Calculated properties

tetragonal BaAgSeF [P4/nmm] / r2SCAN / highest polar LO phonon frequency 338 cm^-1
rutile MnF2 [P42/mnm] / r2SCAN+U / rms displacement of Mn along c at 298 K 0.083 Å / rms vibrational amplitude of manganese in a direction perpendicular to c at 298 K 0.101 Å / rms displacement of F along c at 298 K 0.104 Å / rms vibrational amplitude of fluorine in a direction perpendicular to c at 298 K 0.132 Å
hexagonal boron nitride [P-6m2], free carriers (electrons) / r2SCAN+SOC / absolute Seebeck coefficient S(T = 900 K) at doping level N = 1e+18 cm⁻³ -801 uV/K / absolute Seebeck coefficient S(T = 900 K) at doping level N = 1e+19 cm⁻³ -603 uV/K / absolute Seebeck coefficient S(T = 900 K) at doping level N = 1e+20 cm⁻³ -406 uV/K / absolute Seebeck coefficient S(T = 900 K) at doping level N = 1e+21 cm⁻³ -215 uV/K
tetragonal ZnInAlS4 [I-4] / r2SCAN / largest squared electromechanical coupling factor for thickness-shear vibration 2.0 % / max. e31,f (clamped film) 0.24 C/m² / highest figure of merit for piezoelectric energy harvesting 0.73 GPa
tetragonal Tl2CdSnTe4 [I-42m] / HSE06+SOC / intrinsic σ/τ along the a axis at 600 K 0.0088 ×10¹⁸ per Ω m s / intrinsic σ/τ along the a axis at 900 K 0.14 ×10¹⁸ per Ω m s / c-axis electrical conductivity per relaxation time σ/τ of the undoped material at 600 K 0.0059 ×10¹⁸ per Ω m s / c-axis electrical conductivity per relaxation time σ/τ of the undoped material at 900 K 0.097 ×10¹⁸ per Ω m s
orthorhombic lanthanum indate / r2SCAN / dν/dP of the highest-wavenumber mode 6.6 cm-1/GPa / Gruneisen parameter of the highest phonon mode 1.72 / minimum Grüneisen coefficient of vibrational modes with wavenumbers of at least 50 cm-1 0.4 / B_0 159 GPa
hexagonal Y3CuGeSe7 [P63], at a temperature of 600 K / r2SCAN / a-axis κ_ph within one 100 nm crystallite 0.72 W/(m K) / κ_L ∥ b (within one 100 nm grain) 0.72 W/(m K) / κ_L along c in a single 100 nm grain 0.71 W/(m K)
rhombohedral NiHfF6 [R-3], at a temperature of 600 K / r2SCAN+U / a-axis κ_ph within one 100 nm crystallite 1.9 W/(m K) / κ_L ∥ b (within one 100 nm grain) 1.9 W/(m K) / κ_L along c in a single 100 nm grain 2.4 W/(m K)